We ran GGA-PBEsol on α-cesium chloride (Pm-3m) (at 3 GPa) and found that its length of lattice vector a is 3.914 Å, its ρ_calc is 4.662 g/cm3, its average nearest-neighbour interatomic distance is 3.390 Å, its shortest Cl–neighbor distance in the first coordination shell is 3.390 Å, its longest Cl–X distance (X = first-shell neighbor) is 3.390 Å and its relative volume variation is -11.12 %. In experiments on CsCl (CsCl structure, Pm-3m) at ambient pressure, the density is 3.988 g/cm³ (298 K, X-ray density, X-ray diffraction). In experiments on CsCl (CsCl type, Pm-3m) at ambient pressure, a = 4.11 Å. When ZnO (Cmc21) is calculated with GGA-PBEsol, the length of lattice vector a is 3.237 Å, the lattice parameter b is 5.607 Å, the cell parameter along the c axis is 5.226 Å, the ρ_calc is 5.698 g/cm3, the average nearest-neighbour interatomic distance is 1.973 Å and the mean bond length at the Zn site for 4-fold coordination is 1.975 Å. As measured, ZnO (zincite, P63mc) has a density of 5.61 g/cm³.